Calculated properties

ZrTiCoIr [F-43m, #216] | r²SCAN | 450 nm reflectance 49 % | 550 nm reflectance 48 % | 633 nm reflectance 43 % | 650 nm reflectance 42 %
LaRhS [P-6m2] | r²SCAN | 450 nm reflectance 40 % | 550 nm reflectance 47 % | 633 nm reflectance 47 % | 650 nm reflectance 48 %
LaRe2Si2 [Imma, #74] | r²SCAN | 450 nm reflectance 50 % | 550 nm reflectance 49 % | 633 nm reflectance 49 % | 650 nm reflectance 50 %
Sc2Au4ZnIn [R-3m, #166] | r²SCAN | 450 nm reflectance 43 % | 550 nm reflectance 53 % | 633 nm reflectance 63 % | 650 nm reflectance 65 %
La2RhSi [Amm2] | r²SCAN | 450 nm reflectance 48 % | 550 nm reflectance 53 % | 633 nm reflectance 54 % | 650 nm reflectance 54 %
Y6Mg5Bi [Immm, #71] | r²SCAN | 450 nm reflectance 54 % | 550 nm reflectance 54 % | 633 nm reflectance 57 % | 650 nm reflectance 58 %
Ag3GeS4 [I-42m] | r²SCAN | 450 nm reflectance 19 % | 550 nm reflectance 15 % | 633 nm reflectance 11 % | 650 nm reflectance 10 %
MgHfZrIn [P4/nmm, #129] | r²SCAN | 450 nm reflectance 58 % | 550 nm reflectance 61 % | 633 nm reflectance 60 % | 650 nm reflectance 60 %